Simulation summary

Crystal	Space group	System	Theory	Result
PtRhVTi	Pmmm	-	MACE-MPA-0 (machine-learned potential)	average volume per atom 14.7 Å3/atom
AuZnCa2N	P4/mmm	-	SevenNet-l3i5 (machine-learned potential)	bulk elastic modulus 61 GPa
zirconium trialuminide	Pm-3m	pressure: 12 GPa	LDA	softest optical mode frequency at q = 0 (negative if unstable) 249.2 cm⁻¹
In3AlPAsSb2	Cm	-	r²SCAN	average electron effective mass 0.05 m₀